Computed values

## Sc4HfN4 (scandium hafnium nitride) (space group R-3m), (0001) slab
LDA results
E_surf: 1.60 J/m2